DFT results

At the Eliashberg theory (on r2SCAN's linear response, with PBEsol's spin-orbit correction) level, strontium rhodium iridium boride (Sr2Rh3Ir2B4) in Fmmm (spin-orbit: if heavy) shows an intrinsic coherence length ξ_0 (r²SCAN, SOC-corrected where applicable) of 23 nm, a r2SCAN Fermi-surface spread of the superconducting gap Δ_k, including any spin-orbit correction of 81 % and a r2SCAN λ⟨ω²⟩ with spin-orbit correction where applied of 1084 meV². According to Eliashberg theory (on r2SCAN's linear response, with PBEsol's spin-orbit correction), hafnium rhodium silicide (HfRhSi) in P-62m (spin-orbit: if heavy) has an intrinsic coherence length ξ_0 (r²SCAN, SOC-corrected where applicable) of 206 nm, a r2SCAN Fermi-surface spread of the superconducting gap Δ_k, including any spin-orbit correction of 67 % and a r2SCAN λ⟨ω²⟩ with spin-orbit correction where applied of 224 meV².